HfZrO4 (Pc), Mg on Hf's site next to interstitial H, an ordered alloy; HSE06 hybrid DFT (remark: shallow levels aren't counted); lowest stable charge: -3 e
m-HfO₂, Ca(Hf)–In(Hf); HSE06 hybrid DFT (remark: shallow levels aren't counted); lowest stable charge: -3 e
4H-SiC (P6₃mc), Si(C)–Cᵢ; HSE06 hybrid DFT (remark: shallow levels aren't counted); lowest stable charge: 0 e
low quartz (SiO₂), C(O)–Zr(Si); HSE06 hybrid DFT (remark: C_O–Zr_Si(-2) has rearranged away from the named sites; shallow levels aren't counted); lowest stable charge: -2 e
diamond cubic Si, C(Si)–Naᵢ; HSE06 hybrid DFT (remark: the host may rearrange around C_Si–Na_i(-1); shallow levels aren't counted); lowest stable charge: -1 e
monoclinic ZrO2 (P21/c), N on O's site next to interstitial F; HSE06 hybrid DFT (remark: N_O–F_i can rearrange into a lower defect; shallow levels aren't counted); lowest stable charge: -2 e
alpha-GaN, Ca(Ga)–Va(Ga); HSE06 hybrid DFT (remark: Ca_Ga–v_Ga(-4) may not be converged; Ca_Ga–v_Ga can rearrange into a lower defect; shallow levels aren't counted); lowest stable charge: -4 e